Calculations on a Mg atom (bonded to 10 C, and to O of the surface) of intact adsorbed MgCp2 on β-Si3N4(0001) with 6.0 OH and 6.0 NH per nm² (coverage 0.67 per nm²) with HSE06 ΔSCF on r2SCAN+rVV10 geometries (remark: its lab check passed, but had no case like this; the surface is metastable, as it has a lower form; its calibration, in a metal, may not carry over) yield a Mg 2p3/2 core-level binding energy (CLBE, from the surface's pre-adsorption vacuum level, aligned to one measured peak) of 56.44 eV. With r2SCAN ΔSCF on r2SCAN+rVV10 geometries, we obtain for a surface Mg atom (bonded to 4 O, and to F of the adsorbate; 0.1 Å below the adsorbate-free surface's top heavy atom) beside reacted hexafluorobutadiene (split into C4F5 (on Mg and O) and F (on Mg)) on MgO(100) (clean surface) (coverage 0.71 per nm²) (remark: its lab check passed, but had no case like this; its calibration, in a metal, may not carry over; other products may be lower) a Mg 2p3/2 core-level binding energy (CLBE, from the surface's pre-adsorption vacuum level, aligned to one measured peak) of 54.33 eV.